Calculated properties

orthorhombic AgRhMo$_{2}$ [Pmmm, #47] was studied in DFT-LDA, where its density of states within about 0.2 eV of the Fermi energy equals 0.807 states/eV per atom and its avg. Fermi velocity v$_{F}$ equals 3.873 10⁵ m/s.

Within r2SCAN+rVV10, WNi3 [P63/mmc] (on the lattice of WIr3) (remark: doubtful) is found to have a density of states within about 0.2 eV of the Fermi energy of 0.854 states/eV per atom.

triclinic Sn$_{2}$CdZnP$_{3}$Sb [P1, #1] was studied in DFT-LDA, where its heat of formation equals -0.07 eV atom⁻¹.

Within DSH, rhombohedral Zn$_{3}$CaSeTe$_{3}$ [R3m, #160] is found to have a computed band gap E$_{g}$ of 2.79 eV.